ωB97X-D3(BJ) gives gaseous SiF3(OSiH3)⁻ (doublet, anion of: trifluoro(siloxy)silane) (remark: the ion is at best metastable) a Hirshfeld charge on the central Si atom of 0.31 e, a least positive Hirshfeld charge on one F atom of -0.31 e, a most positive Hirshfeld charge on one F atom of -0.27 e, a Hirshfeld charge on the siloxo ligand of -0.47 e, a Hirshfeld spin population on the central Si atom of 0.55 and a lowest Hirshfeld spin population on one F atom of 0.02.
ωB97X-D3(BJ) predicts that gaseous Si(SiMe3)F3⁻ (doublet, anion of: trifluoro(trimethylsilyl)silane) (remark: the ion is at best metastable) has a Hirshfeld charge on the central Si atom of 0.16 e, a Hirshfeld charge on the trimethylsilyl ligand of -0.32 e, a least positive Hirshfeld charge on one F atom of -0.31 e, a most positive Hirshfeld charge on one F atom of -0.27 e, a Hirshfeld spin population on the central Si atom of 0.49 and a Hirshfeld spin population on the trimethylsilyl ligand of 0.38.
ωB97X-D3(BJ) gives gaseous SiMe(OSiH3)⁺ (doublet, cation of: methyl(siloxo)silicon) a Hirshfeld charge on the central Si atom of 0.75 e, a Hirshfeld charge on the methyl ligand of 0.16 e, a Hirshfeld charge on the siloxo ligand of 0.08 e, a Hirshfeld spin population on the central Si atom of 0.68, a Hirshfeld spin population on the methyl ligand of 0.22 and a Hirshfeld spin population on the siloxo ligand of 0.10.
ωB97X-D3(BJ) predicts that gaseous SiH3(OSiMe3)⁺ (doublet, cation of: (trimethylsiloxy)silane) has a Hirshfeld charge on the central Si atom of 0.47 e, a Hirshfeld charge on each lone H on the central Si of -0.06 e, a Hirshfeld charge on the trimethylsiloxo ligand of 0.69 e, a Hirshfeld spin population on the central Si atom of 0.01, a Hirshfeld spin population on each lone H on the central Si of 0 and a Hirshfeld spin population on the trimethylsiloxo ligand of 0.99.
ωB97X-D3(BJ) predicts that gaseous Si3H8⁺ (doublet, cation of: trisilane) has a Hirshfeld charge on the central Si atom of 0.35 e, a Hirshfeld charge on each lone H on the central Si of -0.01 e, a Hirshfeld charge on each silyl ligand of 0.33 e, a Hirshfeld spin population on the central Si atom of 0.42, a Hirshfeld spin population on each lone H on the central Si of 0.01 and a Hirshfeld spin population on each silyl ligand of 0.28.